Calculated properties

According to DFT-r2SCAN, AlPd6Sr2As [R-3m, rhombohedral] has an ε_2^inter(3 eV) of 9.6 and an ε_2^inter(5 eV) of 4.7.